DFT results

3C-SiC (space group F-43m) doped with 1.5×10²¹ cm⁻³ V occupying 3.12% of the Si sites, ordered neutral dopants, r2SCAN lattice parameters of the pristine host, site symmetry -42m, spin-orbit coupling neglected by DFT-r2SCAN (remark: not checked against measurements; another form is close in energy, and other methods may prefer it) => mean energy of the minority-spin V d level in the conduction band (above the valence band edge) 3.23 eV, bottom of the minority-spin V d level in the conduction band (above the valence band edge) 2.39 eV, top of the minority-spin V d level in the conduction band (above the valence band edge) 4.11 eV, filling of the minority-spin V d level in the conduction band 0.0 %, share on V of the minority-spin V d level in the conduction band 58 %